Q: What does LDA give for tetragonal V2OTeI2 (P4mm) (pressure: 8 GPa)?
A: The near-Fermi-level density of states (DOS, window half-width ≈ 0.2 eV) is 0.670 states/eV per atom.

Task: estimate the PBEsol result for ErZnPb (F-43m) (+3% biaxial strain in the (001) plane) (remark: not the ground state).
Answer: near-Fermi-level density of states (DOS, window half-width ≈ 0.2 eV) 2.413 states/eV per atom, mean Fermi speed 0.818 10⁵ m/s, spin polarization near the Fermi level -88.12 %, maximum spin magnetic moment on a single atom 2.346 μ_B, energy relative to the unstrained structure 11.89 meV per atom and average in-plane stress (tensile positive) 2.582 GPa

Task: estimate the PBEsol result for monoclinic IrPtNi2Si4 (Pm).
Answer: near-Fermi-level density of states (DOS, window half-width ≈ 0.2 eV) 0.240 states/eV per atom

Q: What does LDA give for tetragonal GdRu2Ge2 (I4/mmm)?
A: The near-Fermi-level density of states (DOS, window half-width ≈ 0.2 eV) is 0.598 states/eV per atom, the spin polarization near the Fermi level is -10.53 % and the maximum spin magnetic moment on a single atom is 6.912 μ_B.

Q: What does r2SCAN give for rhombohedral Co3PdSi4 (R3) (-1% (10-10) biaxial strain)?
A: The near-Fermi-level density of states (DOS, window half-width ≈ 0.2 eV) is 0.401 states/eV per atom.

Q: What does LDA give for hexagonal WCoGe (P-62m) (in the WPdGe lattice)?
A: The near-Fermi-level density of states (DOS, window half-width ≈ 0.2 eV) is 1.279 states/eV per atom, the spin polarization near the Fermi level is -21.56 % and the maximum spin magnetic moment on a single atom is 0.750 μ_B.

Q: What does BLYP give for CsCdI3 (Pm-3m)?
A: The near-Fermi-level density of states (DOS, window half-width ≈ 0.2 eV) is 0.502 states/eV per atom, the G_VRH is 6.72 GPa, the E_VRH is 17.53 GPa, the C11 is 24.47 GPa, the C12 is 10.13 GPa and the C44 is 6.44 GPa.

Q: What does PBE give for orthorhombic NbOS (Cmmm)?
A: The near-Fermi-level density of states (DOS, window half-width ≈ 0.2 eV) is 0.537 states/eV per atom.

Task: estimate the rev-vdW-DF2 result for a 2D sheet of VSnSe4.
Answer: near-Fermi-level density of states (DOS, window half-width ≈ 0.2 eV) 0.505 states/eV per atom, spin polarization near the Fermi level 55.83 % and maximum spin magnetic moment on a single atom 0.914 μ_B

Q: What does PBEsol+SOC give for cubic MgHgBi (F-43m)?
A: The near-Fermi-level density of states (DOS, window half-width ≈ 0.2 eV) is 0.701 states/eV per atom.

Task: estimate the PBE result for a 2D sheet of NbSSe (uniaxial ΔL/L0 = +1.5% along the in-plane direction orthogonal to a shortest lattice vector).
Answer: near-Fermi-level density of states (DOS, window half-width ≈ 0.2 eV) 0.946 states/eV per atom, energy relative to the unstrained structure 1.950 meV per atom and in-plane uniaxial stress (+ tensile, − compressive) 1.214 N/m

Task: estimate the LDA result for monoclinic ZrTa4C5 (C2/m) (-2.4% (001) biaxial strain).
Answer: near-Fermi-level density of states (DOS, window half-width ≈ 0.2 eV) 0.290 states/eV per atom